r²SCAN run on non-crystalline InGaZnO4 formed by cooling at 3 kelvin per picosecond, O atom (bonded to 3 In and 1 Zn; 3.98 Å from the defect) at interstitial H (charge -1; as H on metal; nearest metals In at 1.9 Å, In at 2.0 Å, Ga at 2.7 Å, Ga at 2.8 Å and Zn at 3.0 Å) (remark: not checked against measurements; a learned potential made the glass; usually not the lowest form at this charge; without the cell's charged background, about 0.2 eV higher per unit of positive charge; with the core hole its sign may differ) finished: initial-state O 1s binding-energy shift (relative to its element's mean in the defect-free film) = -0.03 eV, initial-state O 1s binding-energy shift (relative to the same atom without the defect) = -0.09 eV